Calculated properties

orthorhombic Al2As3Ga (space group Imm2, #44), uniaxial strain ∥ [100]: -2.4% by DFT-PBEsol → first-shell Ga bond distance (max.) 2.464 Å, mean transverse normal strain 0.601 %
orthorhombic Ga2InN2Sb (space group Imm2, #44), under biaxial strain of +1% in the (001) plane by DFT-PBEsol → first-shell Ga bond distance (max.) 1.930 Å, strain perpendicular to the (001) plane -0.798 %
monoclinic Al3GaO6 (space group Cm, #8), under biaxial strain of -3% in the (010) plane by DFT-PBEsol → first-shell Ga bond distance (max.) 2.047 Å, strain perpendicular to the (010) plane 1.810 %
orthorhombic AsGa3Sb2 (space group Imm2, #44) by DFT-PBE → first-shell Ga bond distance (max.) 2.689 Å
orthorhombic AsGa2InP2 (space group Imm2, #44), uniaxial strain ∥ [100]: +2.4% by DFT-PBEsol → first-shell Ga bond distance (max.) 2.442 Å, mean transverse normal strain -0.590 %
orthorhombic GaNi2Zn (space group Pmm2, #25) by DFT-PBE → first-shell Ga bond distance (max.) 2.988 Å
monoclinic GaO3Sc (space group Cm, #8), under biaxial strain of -0.8% in the (010) plane by DFT (r2SCAN) → first-shell Ga bond distance (max.) 2.131 Å, strain perpendicular to the (010) plane 0.437 %
monoclinic GaIn2N3 (space group Cm, #8), uniaxial strain ∥ [001]: -2.4% by DFT-PBE → first-shell Ga bond distance (max.) 2.033 Å, mean transverse normal strain 0.753 %
orthorhombic CuGaO2 (space group Cmc21, #36), uniaxial strain ∥ [001]: +1.6% by rev-vdW-DF2 → first-shell Ga bond distance (max.) 1.986 Å, mean transverse normal strain -0.427 %
Mg2ScGa3O8 (space group Cm), -0.75% biaxial strain in the (001) plane by DFT-PBE → first-shell Ga bond distance (max.) 2.114 Å, strain perpendicular to the (001) plane 0.824 %
monoclinic AlAsGaP (space group Cm, #8), uniaxial strain ∥ [100]: -1.5% by DFT (r2SCAN) → first-shell Ga bond distance (max.) 2.451 Å, mean transverse normal strain 0.358 %
orthorhombic As3Ga3In2P2 (space group Imm2, #44), at 1 GPa by DFT-PBEsol → first-shell Ga bond distance (max.) 2.452 Å, volumetric change -1.400 %
monoclinic AlAs4Ga3 (space group Pm, #6), under biaxial strain of -1% in the (001) plane by DFT-PBEsol → first-shell Ga bond distance (max.) 2.471 Å, strain perpendicular to the (001) plane 0.451 %
Ga2AlAs2Sb (space group Cm), -0.75% uniaxial strain along [001] by DFT-PBE → first-shell Ga bond distance (max.) 2.670 Å, mean transverse normal strain 0.233 %
Ni5Ga3 (space group Cmmm), +3% uniaxial strain along [100] by DFT-PBE → first-shell Ga bond distance (max.) 2.800 Å, mean transverse normal strain -1.165 %
monoclinic GaInN2 (space group Cm, #8), uniaxial strain ∥ [001]: -1% by DFT-PBEsol → first-shell Ga bond distance (max.) 1.998 Å, mean transverse normal strain 0.322 %
ScAlGa6O12 (space group P1), +1.5% biaxial strain in the (001) plane by DFT-PBE → first-shell Ga bond distance (max.) 2.370 Å, strain perpendicular to the (001) plane -1.019 %
monoclinic AsGa2P (space group Cm, #8), uniaxial strain ∥ [001]: -0.8% by DFT-PBEsol → first-shell Ga bond distance (max.) 2.447 Å, mean transverse normal strain 0.219 %
Ag2Co2AlGaO6 (space group Pmm2), +1.2% biaxial strain in the (001) plane by DFT-PBE (remark: not the ground state) → first-shell Ga bond distance (max.) 1.996 Å, strain perpendicular to the (001) plane -1.142 %
In2Ga4ScAlSe12 (space group P1), +0.75% biaxial strain in the (010) plane by DFT-PBEsol → first-shell Ga bond distance (max.) 2.745 Å, strain perpendicular to the (010) plane -1.084 %
monoclinic Al5As5Ga3N3 (space group Cm, #8), under biaxial strain of +1% in the (100) plane by DFT-PBEsol → first-shell Ga bond distance (max.) 2.645 Å, strain perpendicular to the (100) plane -0.783 %
monoclinic AlGaO3 (space group Cm, #8), under biaxial strain of -4.5% in the (001) plane by DFT-PBEsol → first-shell Ga bond distance (max.) 2.017 Å, strain perpendicular to the (001) plane 3.566 %
monoclinic As2Ga4P3Sb (space group Cm, #8), under biaxial strain of +1% in the (001) plane by DFT-PBEsol → first-shell Ga bond distance (max.) 2.489 Å, strain perpendicular to the (001) plane -0.930 %
monoclinic AlGaInP3 (space group Cm, #8), at 1 GPa by DFT-PBE → first-shell Ga bond distance (max.) 2.397 Å, volumetric change -1.334 %
monoclinic AlGa3P4 (space group Cm, #8), under biaxial strain of +1% in the (010) plane by DFT (r2SCAN) → first-shell Ga bond distance (max.) 2.381 Å, strain perpendicular to the (010) plane -0.503 %
orthorhombic Ga2SeTe (space group Fmmm, #69), under biaxial strain of -1% in the (001) plane by DFT-PBE → first-shell Ga bond distance (max.) 3.418 Å, strain perpendicular to the (001) plane 0.573 %
monoclinic Ga2In3Sb5 (space group Cm, #8), uniaxial strain ∥ [100]: -1.2% by DFT (r2SCAN) → first-shell Ga bond distance (max.) 2.701 Å
orthorhombic As4GaIn3 (space group Pmm2, #25), under biaxial strain of +1% in the (001) plane by DFT-PBEsol → first-shell Ga bond distance (max.) 2.519 Å, strain perpendicular to the (001) plane -1.175 %
monoclinic Al3GaN4 (space group C2/m, #12), under biaxial strain of -2% in the (001) plane by DFT-PBEsol → first-shell Ga bond distance (max.) 1.918 Å, strain perpendicular to the (001) plane 1.176 %
monoclinic Al3GaO8Zn2 (space group Cm, #8), under biaxial strain of -1.5% in the (010) plane by DFT (LDA) → first-shell Ga bond distance (max.) 1.985 Å, strain perpendicular to the (010) plane 1.612 %
orthorhombic Al2AsGa4P5 (space group Pmm2, #25), uniaxial strain ∥ [010]: -1.5% by DFT-PBEsol → first-shell Ga bond distance (max.) 2.414 Å, mean transverse normal strain 0.360 %
monoclinic Ga2InO6Y (space group Cm, #8), uniaxial strain ∥ [100]: +1.2% by DFT-PBE → first-shell Ga bond distance (max.) 2.180 Å, mean transverse normal strain -0.333 %